Simulation summary

Compound  Space group  Case  Method  Result  experiment
rock salt potassium chloride  -  -  r2SCAN+D3(BJ)  bulk modulus 22 GPa  bulk modulus = 17.4 GPa (rocksalt, 293 K)
antifluorite Mg2Sn  Fm-3m  +4.5% shear strain between [001] and [110]  revPBE  density of states within about 0.2 eV of the Fermi level 0.097 states/eV per atom  -
beta-Zr  Im-3m  -  r2SCAN meta-GGA  density 6.600 g/cm³; mean distance to the nearest neighbour 3.101 Å; lattice constant a 3.581 Å; mean distance from the Zr site to its 8 nearest neighbours 3.101 Å  density = 6.45 g/cm³ (β, high-temperature phase, first solid formed on freezing), a = 3.609 Å (BCC, above 862 C)
ordered Ta0.5Nb0.5Si  R-3m  -  r2SCAN meta-GGA  lattice constant a 3.633 Å; lattice constant c 17.76 Å; density 8.099 g/cm³; mean distance to the nearest neighbour 2.565 Å  -